DFT results

formula; symmetry; theory; density of electronic states at εF [per eV per atom]
Ag5BrCl5; C2/m; DFT (r2SCAN); 0.37
Ca3Zn8In3; Immm; DFT (r2SCAN); 0.38
Ba3InGaGe2; Imm2; DFT (r2SCAN); 0.37
Y4AuZn3; P4/mmm; DFT (r2SCAN); 0.78